DFT results

We ran PBEsol on ordered NiGe$_{0.5}$Si$_{0.5}$ (space group #11) (remark: doubtful: it includes the strain energy of another functional's geometry) and found that its ΔH$_f$ is -0.5 eV/atom.

When the (001) surface of GaAlS3 (space group C2/m) (6.9 Å film) is calculated with PBE, the ionization potential (IP) is 6.6 eV.

When a sheet of 2H-TaS2 (space group P63/mmc) (2 layers) is calculated with PBE, the density of states within about 0.2 eV of the Fermi energy is 0.735 states/eV per atom.

We ran PBEsol on the (11-20) surface of wurtzite GaP (space group P63mc) (5.7 Å film) and found that its conduction band minimum below the vacuum level is 4.6 eV. Experimentally, GaP (cubic, F-43m) has an electron affinity of 4 eV.

We ran PBEsol on a (11$\bar{2}$0)-oriented surface of NiCoLa$_2$ (space group #160) (8.1 Å film) (remark: doubtful: the cell's symmetry or starting geometry may have kept it from a lower structure) and found that its workfunction is 2.2 eV.

We ran r2SCAN on a (11$\bar{2}$0)-oriented surface of Hf$_2$CN (space group #166) (8.0 Å film) and found that its workfunction is 3.1 eV.

When a (11$\bar{2}$0)-oriented surface of HfTiCN (space group #160) (6.3 Å film) is calculated with MACE-MPA-0 (machine-learned potential), the specific surface energy is 2.9 J/m2.

When Al3GaTe2Se2 (space group P3m1) is calculated with PBE+D3(BJ) (remark: doubtful), the ε$_∞$ (isotropic average) is 7.975.

We ran rev-vdW-DF2 on Nb substituting for Mo in TiMoSi4 (space group F222) (1 in 6) and found that its density of states within about 0.4 eV of the Fermi energy is 0.351 states/eV per atom.

We ran BLYP on a (100)-oriented surface of hafnium germanate (space group #65) (6.6 Å film) and found that its ionization potential (IP) is 7.9 eV.

We ran HSE06@PBE on a film with its surfaces parallel to the (001) planes of cesium iodide (about 12 Å thick, with Rb for the outermost Cs) and found that its ionization potential (IP) is 6.3 eV.

When a neutral C-on-Al antisite (next to 1 C and 3 N) in Al6C3N2 (space group R-3m) (33-atom cell) is calculated with PBE, the mean radial displacement of the defect's first coordination shell (positive outward) is 0.028 Å and the maximum change in position of a host atom is 0.486 Å.